According to HSE06, the (100) surface of ZrIrSi (space group Pnma) (6.5 Å film) (remark: doubtful: it includes the strain energy of another functional's geometry) has a surface energy of 2.64 J/m^2.